DFT results

Ge3Sb2Se2STe3 (Cm) by r2SCAN meta-GGA -> me* 0.15 mₑ
molybdenum phosphide MoP4 (C2/c), (010) surface plane, 11.1 Å thin film by DFT (PBE) -> calculated energy gap 0.0 eV